Calculated properties

We ran PET-OMat-S (machine-learned potential) on Co6Pd (space group I4/mmm) (remark: without LO-TO splitting) and found that its ω_max(Γ) is 242 cm^-1.

We ran r2SCAN meta-GGA on the In5NP2As2 (010) surface (space group Cm) (6.1 Å film) and found that its computed band-gap energy is 1.1 eV.

We ran HSE06 hybrid DFT on a neutral N vacancy (site 2 of 6) in W5MoN6 (space group P3m1) (48-atom cell, from the pure elements) (remark: doubtful: it includes the strain energy of another functional's geometry) and found that its defect formation energy is 1.3 eV.

We ran rVV10 on MgGa2Te4 (space group R-3m) and found that its average volume per atom is 32 Å³ per atom.

We ran DFT-LDA on neutral S on the Se site (site 2 of 5) in a sheet of Hf2TaSSe5 (27-atom cell, from the pure elements) (remark: doubtful: it includes the strain energy of another functional's geometry) and found that its defect formation energy is -0.5 eV.

We ran r2SCAN meta-GGA on a Si-on-Ag substitution in Ti2Ag (space group I4/mmm) (1 in 9) and found that its substitution energy E_sub is -0.6 eV.

When the Heusler TaNi2Al (110) surface (10.5 Å film) is calculated with MGGAC, the WF is 4.6 eV.

We ran DFT (PBEsol) on the InNiO3 (11-20) surface (space group R3c) (5.2 Å film) and found that its magnetic moment per atom is 0.2 Bohr magnetons per atom.

When a Sr-on-Cs substitution in CsAuH3 (space group I4/mmm) (1 in 6) is calculated with HSE06 hybrid DFT (remark: doubtful: it includes the strain energy of another functional's geometry), the substitution energy E_sub is 0.7 eV.

When the Mg4NiO5 (100) surface (space group C2/m) (4.3 Å film) is calculated with rigid-ion Morse (force field), the specific surface energy is 3.0 J m⁻².

We ran r2SCAN meta-GGA on a neutral Ti monovacancy in Ti2TaSn (space group P42/mmc) (32-atom cell) and found that its average outward displacement of the defect's nearest neighbors is 0.009 Å and its greatest distance moved by any host atom is 0.201 Å.

We ran EAM (force field) on Co3Ni2 (space group R-3m) and found that its lowest optical phonon frequency at Γ (imaginary shown as negative) is 78.28 cm^-1.

When the BaCaLa (100) surface (space group P4/nmm) (9.8 Å film) is calculated with r2SCAN meta-GGA, the specific surface energy is 0.5 J m⁻².

When the Ga2Al2P3As (11-20) surface (space group P3m1) (3.9 Å film) is calculated with DFT-LDA, the computed min. direct gap is 2.088 eV.

We ran r²SCAN+rVV10 on a neutral Ni monovacancy in SrNi2Ge (space group P63/mmc) (32-atom cell) and found that its average DOS within approximately ±0.4 eV of the Fermi level is 0.567 states/eV per atom.

When InBSb2 (space group P3m1) is calculated with BEEF-vdW, the E_form is 0.5 eV/atom.

When WMo2Co2 (space group I4mm) is calculated with r²SCAN+rVV10, the computed band-gap energy is 0.0 eV.

When YbNi4P2 (space group P42/mnm) is calculated with r²SCAN+rVV10, the average DOS within approximately ±0.4 eV of the Fermi level is 1.718 states/eV per atom.

When the Ba2SrIn (110) surface (space group I-4) (10.0 Å film) is calculated with HSE06 hybrid DFT (remark: doubtful: it includes the strain energy of another functional's geometry), the specific surface energy is 0.4 J m⁻².

We ran HSE06 hybrid DFT on B2 PdCu (space group Pm-3m) and found that its average DOS within approximately ±0.4 eV of the Fermi level is 0.419 states/eV per atom.

We ran r2SCAN meta-GGA on the RbSr2BiO5 (100) surface (space group Immm) (8.5 Å film) and found that its CBM depth below vacuum is 2.8 eV.

We ran HSE06 hybrid DFT on a Cu-on-Ni substitution (site 3 of 4) in Fe6PtPdNi4 (space group P4mm) (25% Cu) and found that its average DOS within approximately ±0.4 eV of the Fermi level is 0.430 states/eV per atom, its spin polarization near the Fermi level is -51.51 %, its total spin moment per cell is 21.5 Bohr magnetons and its maximum local spin moment is 3.318 Bohr magnetons.

We ran r²SCAN+SOC on a neutral Nb vacancy in Ta3Nb2N5 (space group P-6m2) (40-atom cell) and found that its average DOS within approximately ±0.4 eV of the Fermi level is 0.190 states/eV per atom.

We ran HSE06 hybrid DFT on a Ta-on-Nb substitution in NbRh (space group P4/mmm) (1 in 16) and found that its substitution energy E_sub is -0.3 eV.